Computed values

triclinic Be1 Cu2 S1 Se3 Sn1 (P1) by PBEsol (remark: doubtful: the gap is so narrow that the bands may be inverted) => electron effective mass m* 0.06 m_e
tetragonal Ca4 Ge1 Te5 (I4/mmm) by PBEsol => electron effective mass m* 0.16 m_e
SrGeF6 (R-3) by HSEsol+SOC => electron effective mass m* 0.61 m_e
orthorhombic Hg1 Mg3 Se2 Te2 (Cmm2) by LAK => electron effective mass m* 0.17 m_e